First-principles data

DFT (PBEsol) predicts that Ba3Sc4O9 (R-3) (-1% biaxial strain in the (0001) plane) has a V/N of 14 Å3/atom.
MVS predicts that Mo2Zr2C3 (R-3m, #166) has a density of states within about 0.2 eV of the Fermi energy of 0.438 states/eV per atom.
TASK predicts that Au3Ag3O4 (R-3m, #166) (+3.6% [0001] uniaxial strain, lateral dimensions fixed) has a calculated Eg of 0.0 eV.
DFT (PBEsol) gives PbBi2ZrO6 (R3) a reciprocal of the direction-averaged inverse hole effective mass of 0.956 mₑ.
DFT (r2SCAN) predicts that CoAgRu (P3m1, #156) has a magnetization M of 0.6 μ_B/atom.
hybrid DFT (HSE06) gives KYIn2Cl6 (R3) (R3 order with 70% unlike pairs) (remark: doubtful: it relaxed to a cell whose proportions differ from the given one's by over 8%) a calculated Eg of 4.6 eV.
WC gives Lu2BiO2 (I4/mmm) a density of states within about 0.2 eV of the Fermi energy of 0.112 states/eV per atom.
hybrid DFT (HSE06) predicts that Ag2ZnGeSe4 (Pmn21) has a calculated Eg of 1.0 eV.
DFT (PBEsol) predicts that GaIn3AlN5 (R3m) (-0.75% uniaxial strain along [11-20]) has a strain energy of 0.433 meV/atom and a stress along the uniaxial loading direction (positive for tension) of -1.364 GPa.
rVV10 predicts that Hf3VS4Te4 (P3m1, #156) (applied [11-20]–[0001] shear of +3.6%) has a magnetization M of 0.1 μ_B/atom.
hybrid DFT (HSE06) gives CdCu7 (Fm-3m, #225) a K0 of 114 GPa.
DFT (r2SCAN) gives W5Al4 (I4/mmm, #139) a density of 12.22 g/cm³, a mean NN distance of 2.677 Å, a cell length a of 9.205 Å, a lattice constant c of 3.294 Å and an average distance from the Al site to its 14 nearest neighbors of 2.917 Å.